Calculated properties

Ge [I4/mmm, tetragonal] / Tersoff (force field) / frequency of the highest optical mode at Γ in the computed cell 364.1 1/cm
MgPt2Ni [P4/mmm], neutral Pt-on-Ni antisite, 32-atom cell, from the pure elements / SevenNet-l3i5 (machine-learned potential) / E_f -0.03 eV